Task: estimate the DFT (r2SCAN) result for a ruthenium atom occupying a silicon lattice site (RuSi) in C-type lutetium disilicate (substitution level 1/6).
Answer: calculated gap between filled and empty levels 1.596 eV

Q: What does DFT (r2SCAN) give for GaZnAg2Zr12 (Fm-3)?
A: The volume is 21.0 Å³/atom.

Q: What does DFT (PBEsol) give for Ti4SiC2Sb (P-6m2)?
A: The elastic constant C33 is 297.6 GPa, the elastic constant C44 is 124.0 GPa, the Poisson's ratio (Hill average) is 0.238, the longitudinal speed of sound in a polycrystal is 7.315 km/s, the transverse speed of sound in a polycrystal is 4.290 km/s and the elastic Debye temperature is 593.9 K.

Task: estimate the rVV10 result for an arsenic atom occupying a selenium lattice site (AsSe) (site 3 of 4) in Mo3TiSe8 (Pmm2) (substitution level 1/16).
Answer: density of states within about 0.4 eV of the Fermi level 0.556 states/eV per atom

Q: What does DFT (r2SCAN) give for a cadmium atom occupying a gold lattice site (CdAu) in GaAu2Sr (P63/mmc) (substitution level 1/16)?
A: The lattice constant a is 4.532 Å, the lattice constant c is 10.65 Å, the mean distance from the doped site to its 10 nearest neighbours is 3.078 Å and the change in volume per atom is 0.518 %.

Q: What does DFT (r2SCAN) give for GaInCa3 (001) (Cmcm) (thickness t = 5.3 Å)?
A: The density of states within about 0.2 eV of the Fermi level is 0.521 states/eV per atom.

Task: estimate the r2SCAN+rVV10 result for a 2D form of Mg2BrI3 (Pm) (1-layer slab) (remark: doubtful).
Answer: mean electron mass 0.41 m_e

Q: What does DFT (PBEsol) give for an iodine atom occupying a selenium lattice site (ISe) in SnAlAgSe4 (I-4) (substitution level 1/20)?
A: The net spin moment of the cell is 0.926 μB and the largest spin moment on one atom is 0.154 μB.

Task: estimate the DFT (PBEsol) result for SmSF (100) (P4/nmm) (thickness t = 7.7 Å).
Answer: mean distance to the nearest neighbour 2.495 Å, distance between the film's outermost nuclei 7.573 Å and shortest distance between two atoms 2.250 Å

Task: estimate the DFT (r2SCAN) result for HfZr2Rh2NiAl3 (Amm2).
Answer: lattice constant a 3.474 Å, lattice constant b 12.18 Å, lattice constant c 7.064 Å, density 7.852 g/cm³, mean distance to the nearest neighbour 2.606 Å and shortest distance between two atoms 2.442 Å

Task: estimate the DFT (r2SCAN) result for AlZnZr2 (010) (Amm2) (thickness t = 8.4 Å).
Answer: surface energy 1.82 J/m2

Q: What does DFT (r2SCAN) give for a neutral oxygen interstitial defect (O_i) in ThP2S6 (P42/m) (supercell size: 36 atoms)?
A: The calculated widest gap near the Fermi level is 2.880 eV and the calculated gap between filled and empty levels is 2.880 eV.

Q: What does PET-OMat-S (machine-learned potential) give for the (100) surface of Pb3Sn2S4Se (I4mm) (8.3 Å film)?
A: The surface energy is 0.18 J/m2.

Q: What does DFT (PBEsol) give for VBaF6 (11-20) (R-3) (thickness t = 3.7 Å)?
A: The net moment is 0.12 μB/atom.

Q: What does DFT (r2SCAN) give for the (110) surface of Ti4Ag3 (I4/mmm) (6.1 Å film)?
A: The work function is 3.94 eV.

Task: estimate the DFT (LDA) result for a (10-10) film of Sc2Co3Al (about 9 Å thick (on the ordered crystal's own axes), with Ni for the outermost Co) (remark: doubtful).
Answer: work function 3.04 eV

Q: What does MACE-MPA-0+D3(BJ) (machine-learned potential) give for Re2SSeTe2 (P-1) (remark: without LO-TO splitting)?
A: The top optical phonon is 385 cm-1.

Q: What does DFT (PBEsol) give for a neutral vacant magnesium site (VMg) (next to 6 La, 6 Mg and 2 Sr) in La5Mg6Sr (C2/m) (supercell size: 24 atoms)?
A: The density of states within about 0.4 eV of the Fermi level is 1.111 states/eV per atom.

Task: estimate the DFT (LDA) result for MgHg2ZnSe4 (I-42m).
Answer: volume 25.7 Å³/atom

Q: What does DFT (PBEsol) give for MoScC2 (P63/mmc)?
A: The volume is 10.8 Å³/atom.

Task: estimate the DFT (PBEsol) result for CuPd2Hf (100) (I4/mmm) (thickness t = 5.9 Å).
Answer: work function 4.35 eV

Q: What does MACE-MPA-0+D3(BJ) (machine-learned potential) give for CoCaLiH6 (110) (F-43m) (thickness t = 9.4 Å)?
A: The surface energy is 0.86 J/m2.

Task: estimate the DFT (r2SCAN) result for a neutral vacant calcium site (VCa) in Ga3AgAu4Ca2 (P-4m2) (supercell size: 30 atoms) (remark: doubtful).
Answer: density of states within about 0.4 eV of the Fermi level 0.374 states/eV per atom

Task: estimate the PET-OMat-S (machine-learned potential) result for CsTl2NbTe4 (I-42m).
Answer: volume 42.0 Å³/atom

Task: estimate the r2SCAN+SOC result for a sodium atom occupying a gold lattice site (Na_Au) in A15 AuV3 (substitution level 1/8).
Answer: density of states within about 0.4 eV of the Fermi level 1.308 states/eV per atom

Q: What does DFT (r2SCAN) give for a (100) slab of Nb2O3 (diniobium trioxide) (C2/c) (thickness t = 8.2 Å)?
A: The density of states within about 0.2 eV of the Fermi level is 0.247 states/eV per atom.

Task: estimate the DFT (PBEsol) result for Al4CuNi2 (C2/m).
Answer: lattice constant a 4.108 Å, lattice constant b 4.109 Å, lattice constant c 21.63 Å and β of the conventional cell 95.21 °

Task: estimate the DFT (r2SCAN) result for a neutral Tl vacancy in FrTl2F7 (Cmmm) (30-atom cell).
Answer: net spin moment of the cell 3 μB and largest spin moment on one atom 0.687 μB

Q: What does MACE-MPA-0 (machine-learned potential) give for Ti2Ga2O7 (P21/c)?
A: The lowest optical phonon at the zone centre (negative if imaginary) is 53.65 cm⁻¹.

Task: estimate the r2SCAN+rVV10 result for TiSc4As5 (I4/m).
Answer: density of states within about 0.4 eV of the Fermi level 0.334 states/eV per atom

Task: estimate the hybrid DFT (HSE06) result for Pt2MgSi2 (010) (C2/m) (thickness t = 10.3 Å).
Answer: density of states within about 0.2 eV of the Fermi level 0.294 states/eV per atom

Q: What does DFT (PBEsol) give for In2Ni6C (111) (Fm-3m) (thickness t = 13.0 Å)?
A: The density of states within about 0.2 eV of the Fermi level is 0.588 states/eV per atom.